Crystal & Symmetry & Method & Formation energy per atom [eV per atom] \\
\hline
SrAu5Al3 & Cmcm & r2SCAN meta-GGA & -0.53 \\